First-principles data

## unfunctionalized (10$\bar{1}$0) face of ZnO in the wurtzite structure, surface O atom (bonded to 3 Zn, and to Zr of the adsorbate; 0.3 Å above the adsorbate-free surface's top heavy atom) beside the adsorbed product of the step Zr(NMe2)4 → Zr(NMe2)3* + NMe2*, adsorbed at a surface density of 0.75 × 10¹⁴ per cm²
r²SCAN+rVV10 results
remark: the product may have lower forms
shortest bond length O-Zn: 2.06 Å
longest bond length O-Zn: 2.21 Å
bond length O-Zr (to the adsorbate): 2.05 Å